First-principles data

r2SCAN+rVV10 gives the (10-1) surface of YSc3O6 (P21/m) a surface energy of 1.73 J/m2.
GGA-PBEsol predicts that the (0001) surface of Li2Cu3Ga (R-3m) has a surface energy of 1.24 J/m2.